First-principles data

Formula, Symmetry, Theory, Calculated smallest direct gap [eV]
BaSn5Te6 (barium tin telluride), C2/m, sX-LDA, 0.673